Computed values

With transition-state theory on HSE06-D3(BJ)//r²SCAN+rVV10, we obtain for the reaction [C2H3O2]* + Ru(EtCp)2 → EtCp* + [C2H3O2]Ru(EtCp) (Ru(EtCp)2 = bis(ethylcyclopentadienyl)ruthenium) at a full inhibitor layer of acetic acid (bound by AcOH + OH* → C2H3O2* + H2O; 0.7 per nm²) on SiOCH model surface of methylated a-SiO2 (2.8 Si-CH3/nm², 1.4 OH/nm²) (1.45 nm² cell, gas at 10 Pa) (remark: not checked against measurements; a higher saddle may lie on the way; from a constrained structure, not a true saddle; one patch of a glass that a learned potential made; the slab may have a lower form; with estimated vibrations) a log10 of the net rate per site in s⁻¹ at 150 °C, ignoring competing reactions of -31.2, a log10 of the net rate per site in s⁻¹ at 250 °C, ignoring competing reactions of -25.5 and a log10 of the net rate per site in s⁻¹ at 350 °C, ignoring competing reactions of -21.6.

With transition-state theory on rev-vdW-DF2//r²SCAN+rVV10, we obtain for the reaction O-H* + MoCl5 → O-MoCl4* + HCl at a full inhibitor layer of butylphosphonic acid (bound by BuPO3H2 + OH* → PC4H10O3* + H2O; 5.6 per nm²), less one molecule per cell, on Cu2O(100) with 5.6 bridging OH per nm² (a model of copper's native oxide) (1.43 nm² cell, gas at 10 Pa) (remark: not checked against measurements; a higher saddle may lie on the way; a surface atom is drawn up, over an unknown barrier; an unconfirmed saddle; its electronic state is in doubt; the adsorbed precursor is ionized, so this holds only at about one per cell; the reference layer relaxed to a lower form; with estimated vibrations) a log10 of the net rate per site in s⁻¹ at 250 °C, ignoring competing reactions of -7.6, a log10 of the net rate per site in s⁻¹ at 400 °C, ignoring competing reactions of -5.3 and a log10 of the net rate per site in s⁻¹ at 550 °C, ignoring competing reactions of -3.9.